Formula & Symmetry & System & Method & Four-phonon percentage of the total scattering rate of heat-carrying phonons & Percent of lattice heat conduction due to interband phonon tunneling \\
\hline
natroxalate (Na$_2$C$_2$O$_4$) & - & T = 300 K & r2SCAN meta-GGA & 22 & 15 \\
Sr$_2$Cu(HSeO$_3$)$_2$(SeO$_3$)$_2$ & P$\bar{1}$ & T = 300 K & r2SCAN meta-GGA & 6 & 12 \\
Fe$_2$(C$_2$O$_4$)(HPO$_4$)$_2$·2H$_2$O & P$\bar{1}$ & T = 300 K & r2SCAN+U+rVV10 & 10 & 11 \\
TcO$_3$F & P2$_1$/c & T = 300 K & r2SCAN+rVV10 & 14 & 11 \\
AgZnPO$_4$ & P2$_1$/c & T = 300 K & r2SCAN meta-GGA & 12 & 33 \\
calcite CaCO$_3$ & - & T = 300 K & r2SCAN meta-GGA & 17 & 12 \\
Ca$_2$P$_2$O$_7$·2H$_2$O & P$\bar{1}$ & T = 300 K & r2SCAN meta-GGA & 7 & 23 \\
CsNp(PO$_4$)$_2$ & P$\bar{3}$ & T = 300 K & r2SCAN meta-GGA & 17 & 12 \\
SrZr4(PO4)6 & R-3 & at 300 K & r2SCAN meta-GGA & 15 & 41 \\
SnO(SeO$_3$) & Ima2 & T = 300 K & r2SCAN meta-GGA & 22 & 11 \\
filled skutterudite Fe$_{4}$CeP$_{12}$ & - & at 300 K & r2SCAN meta-GGA & 3 & 2 \\
Ca(PF$_6$)F & P$\bar{1}$ & T = 300 K & r2SCAN meta-GGA & 16 & 16 \\